DFT results

| Compound | Space group | System | Theory | Li–N distance to the 3 nearest N neighbors [angstrom] | Stretching force constant between lithium and each of its 3 nearest nitrogen atoms [eV/Å²] | d(Li–N) for the 4th nearest N atom [angstrom] | Bond-stretching force constant k between Li and its 4th closest N atom [eV/Å²] |
|---|---|---|---|---|---|---|---|
| wurtzite GaN | P63mc | Li on Ga's site, charge -2 | DFT-PBEsol | 2.01 | 2.2 | 2.03 | 1.9 |